Calculated properties

Within r²SCAN shifted to the HSE06 gap, Y2NpO6 (space group Immm) is found to have a calculated E_onset − E_g of 0.26 eV, a direct absorption onset at α = 10 μm⁻¹ of 2.61 eV, a direct optical absorption coefficient α at λ = 589 nm of 0.00 per μm and an ideal solar conversion efficiency of a 0.5 micron thick PV cell without phonon-assisted absorption of 9.6 %.
Within r²SCAN+rVV10 shifted to the HSE06 gap, BaLaAs2S6 (space group P21/c) is found to have a calculated E_onset − E_g of 0.57 eV, a direct absorption onset at α = 10 μm⁻¹ of 3.30 eV, a direct optical absorption coefficient α at λ = 589 nm of 0.00 per μm and an ideal solar conversion efficiency of a 0.5 micron thick PV cell without phonon-assisted absorption of 4.4 %.
Within r²SCAN+rVV10 shifted to the HSE06 gap, LaMnInTe3 (space group Cmcm) is found to have a calculated E_onset − E_g of 0.27 eV, a direct absorption onset at α = 10 μm⁻¹ of 2.23 eV, a direct optical absorption coefficient α at λ = 589 nm of 4.5 per μm and an ideal solar conversion efficiency of a 0.5 micron thick PV cell without phonon-assisted absorption of 22.9 %.
Within r²SCAN shifted to the HSE06 gap + spin-orbit coupling, RbBi3S5 (space group Pnma) is found to have a calculated E_onset − E_g of 0.09 eV, a direct absorption onset at α = 10 μm⁻¹ of 1.92 eV, a direct optical absorption coefficient α at λ = 589 nm of 16 per μm and an ideal solar conversion efficiency of a 0.5 micron thick PV cell without phonon-assisted absorption of 27.0 %.